First-principles data

WTa3C2N2 [Pmm2, No. 25]; HSE06 hybrid DFT; electronic DOS in a window of about ±0.4 eV centered on the Fermi energy 0.301 states/eV per atom
AlTa6Ti8 [R-3, No. 148]; HSE06 hybrid DFT; electronic DOS in a window of about ±0.4 eV centered on the Fermi energy 0.875 states/eV per atom
Sr2Pt4Si3 [C2], neutral Pt-on-Si antisite (4-fold site), 36-atom cell; DFT (PBEsol); electronic DOS in a window of about ±0.4 eV centered on the Fermi energy 0.529 states/eV per atom
MoTiSiC3 [P3m1, No. 156], N(C) (site 1 of 6), on 1 of 18 sublattice sites; DFT (PBEsol); electronic DOS in a window of about ±0.4 eV centered on the Fermi energy 0.370 states/eV per atom
LaTi2Ir2 [I4/mmm], neutral Ir-on-Ti antisite, 25-atom cell; r2SCAN meta-GGA; electronic DOS in a window of about ±0.4 eV centered on the Fermi energy 0.795 states/eV per atom
Zr7Te [Fm-3m, No. 225]; r2SCAN meta-GGA; electronic DOS in a window of about ±0.4 eV centered on the Fermi energy 1.125 states/eV per atom
AgMgSr2 [Fm-3m, No. 225]; HSE06 hybrid DFT; electronic DOS in a window of about ±0.4 eV centered on the Fermi energy 0.711 states/eV per atom
Sn6TeS8 [Cm, No. 8]; r2SCAN+rVV10; electronic DOS in a window of about ±0.4 eV centered on the Fermi energy 0.301 states/eV per atom; mixing energy relative to Sn2Te3 and Sn2S3 in the R-3m structure 3.095 meV/atom